DFT results

formula, symmetry, system, theory, remark, result
3C-SiC, -, "Ga substituting for Si (Ga_Si), total spin moment of 1 μB in the 0 charge state and 0 μB in the -1 charge state", HISS + one-dimensional multiphonon theory with HSE06 coupling, "other routes probably dominate; such values missed their lab check badly, and real capture can be far faster", direct multiphonon capture cross-section at 300 K (electron capture at charge 0) 3.7e-24 cm²
wurtzite GaN, P63mc, "Li on Ga's site next to Zn on Ga's site, net spin 2 μB at charge +1 and 1 μB at charge 0", r2SCAN + one-dimensional multiphonon theory with HSE06 coupling, "the spin is unsure; other routes probably dominate; such values missed their lab check badly, and real capture can be far faster", direct multiphonon capture cross-section at 300 K (electron capture at charge +1) 5.3e-24 cm²